Calculated properties

* tetragonal Al3 B2 Ru4 in P4/mmm, neutral vacant B site, 36-atom simulation cell: r2SCAN+SOC density of states within about 0.4 eV of the Fermi level 0.384 states/eV per atom
* tetragonal Ag2 Au1 In1 in P4/mmm, Pb at the In position, site fraction 1/8: r2SCAN density of states within about 0.4 eV of the Fermi level 0.304 states/eV per atom